First-principles data

compound & case & theory & remark & change in adsorption energy from the clean surface (positive if weaker) [eV] \\
\hline
Mo(C$_{6}$H$_{6}$) on Mo(110) with 8.0 preadsorbed O atoms per nm² & periodic surface cell of 1.12 square nanometres & RPBE//rev-vdW-DF2 & the same calculation in rev-vdW-DF2 missed its lab check on clean surfaces; it binds differently on the clean surface & 0.43 \\
H$_{2}$ on Ru(0001) with 13.8 preadsorbed H atoms per nm² & periodic surface cell of 1.02 square nanometres & rev-vdW-DF2 & this method missed its lab check on clean surfaces; it may split as it lands & 0.29 \\
Ir(EtCp)(chd) adsorbed on Ir(111) precovered with 7.4 O per nm² & 1.61 nm² cell, chd: 1,3-cyclohexadiene & rev-vdW-DF2 & this method missed its lab check on clean surfaces; includes a transfer of charge that depends on the cell, and is probably overstated; an adsorbed state may be short-lived; it binds differently on the clean surface & 0.10 \\